DFT results

Si (space group Fd-3m), vacancy-type Frank partial with interstitial Zr at its core,, Burgers vector 1/3⟨111⟩, line along ⟨110⟩, fault plane (111), core structure: 5/7 ring, with every atom fourfold, one defect per 15.4 Å of line by r2SCAN meta-GGA → shortest interatomic distance from Zr in the bulk crystal (charge state +1) 2.52 Å, Löwdin atomic charge on Zr in the bulk (q = +1) 0.15 e, Hirshfeld μ(Zr), bulk site, charge state +1 0.88 μB